[HSE06+D3(BJ)] monoclinic TeSe (No. 3) (remark: doubtful: it includes the strain energy of another functional's geometry): ΔE_mix vs. P3121 Te and P3121 Se = 12.48 meV per atom